Simulation summary

When an Al-for-Hf substitution (AlHf) in monoclinic HfO$_{2}$ (net spin 2 μB at charge +1 and 1 μB at charge 0) is calculated with HSE06 (remark: the same atoms are lower as another defect; such values missed their lab check), the ħΩ (charge +1, +1/0 configuration coordinate) is 28 meV, the lattice relaxation energy in charge state 0, starting from the relaxed structure of charge state +1 is 1.17 eV, the Huang–Rhys factor in charge state 0, starting from the geometry of charge state +1 is 32, the ħΩ (charge 0, +1/0 configuration coordinate) is 31 meV and the PL FWHM (0 K, electron capture, initial charge +1) is 0.49 eV.
We ran HSE06 on F at an interstitial site (F$_\text{i}$) in monoclinic InGaZnO$_{4}$ in P2/m, monoclinic (with its cations ordered, net spin 2 μB at charge +1 and 1 μB at charge 0, in a metastable form at charge 0) (remark: the same atoms are lower as another defect; such values missed their lab check) and found that its ħΩ (charge +1, +1/0 configuration coordinate) is 23 meV, its lattice relaxation energy in charge state 0, starting from the relaxed structure of charge state +1 is 1.44 eV, its Huang–Rhys factor in charge state 0, starting from the geometry of charge state +1 is 45 and its ħΩ (charge 0, +1/0 configuration coordinate) is 28 meV.